Within harmonic transition-state theory on optB88-vdW//rev-vdW-DF2, the surface reaction N2O_ads → NO_ads + N_ads on single-crystal Ru(0001) (remark: the same calculation in rev-vdW-DF2 missed its lab check on barriers) is found to have a log10 of the forward rate constant in s⁻¹ (200 °C) of 12.2, a log10 of the forward rate constant in s⁻¹ (300 °C) of 12.4, a log10 of the forward rate constant in s⁻¹ (400 °C) of 12.4, a log10 of the backward rate constant in s⁻¹ (300 °C, per site at unit coverages) of -6.6 and a log10 of the reaction probability per collision from the gas (300 °C) of 0.0.
the surface reaction BHF_ads → BH_ads + F_ads on single-crystal Mo(110) was studied in harmonic transition-state theory on rev-vdW-DF2 (remark: this method missed its lab check on barriers), where its log10 of the forward rate constant in s⁻¹ (200 °C) equals 0.6, its log10 of the forward rate constant in s⁻¹ (300 °C) equals 2.7, its log10 of the forward rate constant in s⁻¹ (400 °C) equals 4.2 and its log10 of the backward rate constant in s⁻¹ (300 °C, per site at unit coverages) equals 4.0.
Within harmonic transition-state theory on rev-vdW-DF2, the surface reaction SiF3_ads → SiF2_ads + F_ads on single-crystal Rh(111) (remark: this method missed its lab check on barriers) is found to have a log10 of the forward rate constant in s⁻¹ (200 °C) of -1.2, a log10 of the forward rate constant in s⁻¹ (300 °C) of 1.3, a log10 of the forward rate constant in s⁻¹ (400 °C) of 3.0 and a log10 of the backward rate constant in s⁻¹ (300 °C, per site at unit coverages) of 9.7.
Within harmonic transition-state theory on RPBE//rev-vdW-DF2, the reaction TiCpNCl2* → TiCpNCl* + Cl* on N/Ti-terminated TiN(100) is found to have a log10 of the forward rate constant in s⁻¹ (200 °C) of 3.1, a log10 of the forward rate constant in s⁻¹ (300 °C) of 4.6, a log10 of the forward rate constant in s⁻¹ (400 °C) of 5.7 and a log10 of the backward rate constant in s⁻¹ (300 °C, per site at unit coverages) of 6.6.
Within harmonic transition-state theory on optB88-vdW//rev-vdW-DF2, the reaction Ir(hfac)* + O* → Ir(CF3C(O)CC(CF3)O)* + OH* on Ir(211) (hfac: hexafluoroacetylacetonate) (remark: the same calculation in rev-vdW-DF2 missed its lab check on barriers) is found to have a log10 of the forward rate constant in s⁻¹ (200 °C, per site at unit coverages) of 0.4, a log10 of the forward rate constant in s⁻¹ (300 °C, per site at unit coverages) of 2.7, a log10 of the forward rate constant in s⁻¹ (400 °C, per site at unit coverages) of 4.4 and a log10 of the backward rate constant in s⁻¹ (300 °C, per site at unit coverages) of 2.5.
Within harmonic transition-state theory on rev-vdW-DF2, the reaction Si3H8* + Cl* → SiH3SiH2SiH2* + HCl* on Si-terminated NiSi2(111) (remark: this method missed its lab check on barriers) is found to have a log10 of the forward rate constant in s⁻¹ (200 °C, per site at unit coverages) of -2.0, a log10 of the forward rate constant in s⁻¹ (300 °C, per site at unit coverages) of 0.5, a log10 of the forward rate constant in s⁻¹ (400 °C, per site at unit coverages) of 2.3 and a log10 of the backward rate constant in s⁻¹ (300 °C, per site at unit coverages) of 5.5.
Within harmonic transition-state theory on optB88-vdW//rev-vdW-DF2, the reaction CN* → C* + N* on Si-terminated hexagonal MoSi2(10-11) (remark: the same calculation in rev-vdW-DF2 missed its lab check on barriers; the surface itself rearranges; a much lower path may exist) is found to have a log10 of the forward rate constant in s⁻¹ (200 °C) of -8.6, a log10 of the forward rate constant in s⁻¹ (300 °C) of -4.9 and a log10 of the forward rate constant in s⁻¹ (400 °C) of -2.3.